First-principles data

Q: What does HSE06-D3(BJ)//r2SCAN+rVV10 give for the reaction Hf(NMe2)4 → Hf(NMe2)3* + NMe2* (Hf(NMe2)4 = tetrakis(dimethylamido)hafnium) at a full inhibitor layer of acetic acid (bound by AcOH + OH* → C2H3O2* + H2O; 4.1 per nm²), less one molecule per cell, on amorphous MoO3 with 4.1 OH/nm² (model of the native oxide on Mo) (1.46 nm² cell) (remark: not checked against measurements; a structure isn't fully relaxed; from a constrained structure, not a true saddle; one patch of a glass that a learned potential made; the reference layer relaxed to a lower form)?
A: The TS energy relative to separated reactants is -1.37 eV and the TS energy on the inhibited surface relative to that on the uninhibited surface, each at its best site is -0.56 eV.

Q: What does LAK on r2SCAN geometries give for a Ga atom (bonded to 4 O; 3.10 Å from the defect) at interstitial H (charge -1; as a hydroxyl; nearest metals Ga at 2.4 Å, Zn at 2.5 Å, Ga at 3.1 Å, Ga at 3.6 Å and Zn at 3.6 Å) in amorphous InGaZnO4 of low density (5.24 g/cm³) (remark: such values missed their lab check; a learned potential made the glass; it may ionize in a larger cell; metals trap two of the electrons, and in HSE06 such forms are almost never as stable as charge +1; includes a lasting rearrangement of the glass)?
A: The ⁷¹Ga quadrupole coupling C_Q (eQV_zz/h) is -14.7 MHz.

Q: What does HSE06 on r2SCAN+rVV10 geometries give for brookite TiO2:Er (2 Er_Ti + 1 V_O per 16 f.u.) (lowest arrangement found, stress-free, space group P1) (remark: not checked against measurements; the brookite cell's phonons weren't tested; 4f levels left out)?
A: The calculated VBM–CBM gap is 4.19 eV.

Task: estimate the harmonic transition-state theory on rev-vdW-DF2 result for CH2C(O)CHCO(ads) → CH2C(CH)O(ads) + CO(ads) on Ru(0001) (remark: this method missed its lab check on barriers).
Answer: log10 of the forward rate constant in s⁻¹ at 200 °C 4.6, log10 of the forward rate constant in s⁻¹ at 300 °C 6.2, log10 of the forward rate constant in s⁻¹ at 400 °C 7.4 and log10(k_rev/s⁻¹) at 300 °C, per site at unit coverages 3.4